{"formula": "C-substituted BP (F-43m, P-site dopant fraction 6.25%, dopant concentration 2.7×10²¹ cm⁻³)", "case": "periodic neutral impurities, r2SCAN lattice of the undoped host", "xc": "r2SCAN meta-GGA", "remark": "the same calculation in HSE06 missed its lab check", "relative SOC shift of the hole optical mass in the pristine crystal under equivalent rigid-band hole doping [%]": 1}
{"formula": "AlP (F-43m) with Sn on 6.25% of the Al sites (1.5×10²¹ cm⁻³)", "case": "periodic array of neutral dopants, at the undoped r2SCAN lattice", "xc": "r2SCAN meta-GGA", "remark": "the same calculation in HSE06 missed its lab check", "spin-orbit correction to the optical effective mass m*_opt in a rigid-band model of the pristine host at equal electron density [%]": 0.0}
{"formula": "Si3Ge (P-4m2) with Te on 1.04% of the Si sites (3.8×10²⁰ cm⁻³)", "case": "ordered alloy, periodic array of neutral dopants, site beside 2 Si and 2 Ge, at the undoped r2SCAN lattice, site symmetry mm2", "xc": "r2SCAN meta-GGA", "remark": "the same calculation in HSE06 missed its lab check; another form is close in energy, and other methods may prefer it", "spin-orbit correction to the optical effective mass m*_opt in a rigid-band model of the pristine host at equal electron density [%]": 0.0}
{"formula": "hexagonal wurtzite-phase CdS, space group P6₃mc (No. 186), with I on 6.25% of the S sites (1.2×10^21 cm^-3)", "case": "periodic neutral dopants, pristine r2SCAN+rVV10 cell", "xc": "r2SCAN meta-GGA", "remark": "the same calculation in HSE06 missed its lab check", "spin-orbit correction to the optical effective mass m*_opt in a rigid-band model of the pristine host at equal electron density [%]": 0.0}
{"formula": "GaAs (F-43m) with Hg on 6.25% of the Ga sites (1.4×10²¹ cm⁻³)", "case": "periodic array of neutral dopants, at the undoped r2SCAN lattice", "xc": "r2SCAN meta-GGA", "remark": "the same calculation in HSE06 missed its lab check", "relative SOC shift of the hole optical mass in the pristine crystal under equivalent rigid-band hole doping [%]": 17}
{"formula": "sodium-doped CdTe (F-43m) with a dopant concentration of 4.5×10²⁰ atoms/cm³ (3.12% of the cadmium replaced)", "case": "periodic neutral dopants, pristine r2SCAN+rVV10 cell", "xc": "r2SCAN meta-GGA", "remark": "the same calculation in HSE06 missed its lab check", "relative SOC shift of the hole optical mass in the pristine crystal under equivalent rigid-band hole doping [%]": 8}
{"formula": "SnO2 (P42/mnm) with As on 2.08% of the Sn sites (5.7×10²⁰ cm⁻³)", "case": "periodic array of neutral dopants, at the undoped r2SCAN lattice", "xc": "r2SCAN meta-GGA", "remark": "the same calculation in HSE06 missed its lab check", "spin-orbit correction to the optical effective mass m*_opt in a rigid-band model of the pristine host at equal electron density [%]": 0.0}
{"formula": "Zn2SnO4 (P4122) doped with 1.5×10^21 cm^-3 W on Sn sites (12.5% substitution)", "case": "periodic neutral impurities, r2SCAN lattice of the undoped host", "xc": "r2SCAN meta-GGA", "remark": "the same calculation in HSE06 missed its lab check; dopant states pin the Fermi level, so the carrier count is an estimate", "spin-orbit correction to the optical effective mass m*_opt in a rigid-band model of the pristine host at equal electron density [%]": 0.0}
{"formula": "Li-substituted ZnSe (F-43m, Zn-site dopant fraction 6.25%, dopant concentration 1.4×10²¹ cm⁻³)", "case": "periodic neutral impurities, r2SCAN lattice of the undoped host", "xc": "r2SCAN meta-GGA", "remark": "the same calculation in HSE06 missed its lab check", "relative SOC shift of the hole optical mass in the pristine crystal under equivalent rigid-band hole doping [%]": 26}
{"formula": "Ca-substituted InP (F-43m, In-site dopant fraction 6.25%, dopant concentration 1.2×10²¹ cm⁻³)", "case": "periodic neutral dopants, pristine r2SCAN+rVV10 cell", "xc": "r2SCAN meta-GGA", "remark": "the same calculation in HSE06 missed its lab check", "relative SOC shift of the hole optical mass in the pristine crystal under equivalent rigid-band hole doping [%]": 4}